Simulation summary

FePd$_{3}$Cu (Cmcm), (010) surface plane, film thickness 8.9 Å
functional: vdW-DF-C09
E$_{vac}$ − E$_{F}$: 4.9 eV